Calculated properties

SevenNet-l3i5 (machine-learned potential) predicts that WB₂ (tungsten diboride) [R3̄m] has a formation energy per atom of -0.36 eV/atom.